When Y on Si's site in β-Si3N4 (P63/m) (charge 0, spin 1/2, about Cs symmetry, nucleus: Si with 4 N at 1.65 to 1.78 Å, 3.72 Å from the atom with the most spin, mean of 2 alike) is calculated with r2SCAN on HSE06 geometries (remark: the isotropic part lacks core polarization), the ²⁹Si isotropic hf coupling (A_xx + A_yy + A_zz)/3 is 4.24 MHz and the anisotropic part b of the silicon-29 hyperfine interaction (where A∥ = a + 2b) is -0.17 MHz.